DFT results

non-crystalline InGaZnO4, In atom (neighbours O at 2.13, 2.17, 2.18, 2.25, 2.32 and 2.50 Å; nearest metal Zn at 3.06 Å; 4.35 Å from the defect) at an O vacancy (charge +1; the missing O was bonded to 1 In, 1 Ga and 2 Zn; nearest metals Zn at 1.6 Å, Ga at 1.9 Å, Zn at 2.3 Å, In at 3.0 Å and Ga at 3.2 Å)
functional: r2SCAN meta-GGA
remark: a learned potential made the glass; the structure isn't a minimum in HSE06; this form is never the stable one in HSE06
s-orbital spin population in the atom's PAW sphere: 0.002 electrons
p-electron spin moment of the atom within its PAW sphere: 0.000 electrons
on-site d spin population (PAW sphere): 0.000 electrons